Calculated properties

According to HSE06, diphosphorus triselenide (P2Se3) (space group P2_1/c) has a computed minimum direct energy gap of 2.63 eV.
According to r²SCAN+rVV10, silver tetraiodozincate (Ag2ZnI4) (space group I-4) has a net magnetic moment μ of 0.00 μ_B/atom.
According to r2SCAN, BeMgO2 (space group I-42d) has a net magnetic moment μ of 0.00 μ_B/atom.
According to r2SCAN, the (10-10) surface of K4Zn7Sn6Sb10 (space group R3m) (remark: may be polar) has a surface energy per unit area of 0.45 J/m².
At the r2SCAN level, the (11-22) surface of lutetium borate (LuBO3) (space group P6_3/m) shows a surface energy per unit area of 1.11 J/m².
According to r2SCAN, KLiC12 (space group P6/mmm) has a shear modulus of 94 GPa and a Young modulus of 228 GPa.
At the r²SCAN+rVV10 level, CuGe2O5 (space group Pmma) (temperature: 300) shows a 4ph scattering rate Γ_4ph normalised by the total rate for heat-carrying modes at 300 K (BTE with r2SCAN force constants) of 13.9 % and a cutoff MFP giving half of the total lattice thermal conductivity at 300 K by the BTE with the r2SCAN meta-GGA of 23.7 nm.
At the r²SCAN+rVV10 level, Zn2Cd3TeSe4 (space group Imm2) shows a net magnetic moment μ of 0.00 μ_B/atom.
At the r2SCAN level, barium disilicide (BaSi2) (space group I4_1/amd) shows a net magnetic moment μ of 0.00 μ_B/atom.
At the Boltzmann equation in PET-MAD, on a structure that the potential relaxed and DFT didn't level, bismuth phosphate (BiPO4) (space group P2_1/c) (temperature: 300) shows a ratio of coherences' conductivity κC to total lattice thermal conductivity at 300 K (Boltzmann equation, machine-learned force field) of 35.73 %, a four-phonon scattering fraction for heat-carrying phonons at 300 K (BTE, MLIP) of 11.9 %, a phonon mean-free-path at a normalised accumulated thermal conductivity of 0.5 at 300 K (Peierls–Boltzmann equation, ML interatomic potential) of 1.8 nm, an a-axis lattice thermal conductivity at 300 K (BTE, machine-learned potential) of 1.21 W/(m K), a lattice thermal conductivity along the b axis at 300 K from the Boltzmann transport equation with a machine-learning potential of 1.29 W/(m K) and a κL,c(300 K) from MLIP + phonon BTE of 1.51 W/(m K).
At the r2SCAN level, SnTiF6 (space group P1) shows a formation enthalpy of -3.20 eV/atom.
According to r2SCAN, the (0001) surface of CaHf3Pt3CuSn3Sb (space group R3m) (remark: may be polar) has a surface energy per unit area of 1.12 J/m².
At the r2SCAN level, Li6MoO6 (space group R-3) shows a net magnetic moment μ of 0.00 μ_B/atom.
According to AMSET without the carriers' screening of phonons (r²SCAN's bands fitted to HSE06's, with spin-orbit coupling), Se5S (space group C2) (temperature: 600, bands: hse06, carriers: holes, doping: 19) has an intrinsic hole–polar-phonon scattering rate at 600 K of 40.6 per ps and a Seebeck coefficient calculated with AMSET at 600 K and a hole concentration of 10¹⁹ cm⁻³ of 497 μV/K.
At the r2SCAN level, HgPt4CsAs (space group Cmmm) (remark: the magnetic order is undecided) shows a net magnetic moment μ of 0.03 μ_B/atom.
At the r²SCAN+rVV10 level, the (02-21) surface of Pt2B (space group R-3m) shows a work function Φ of 5.45 eV.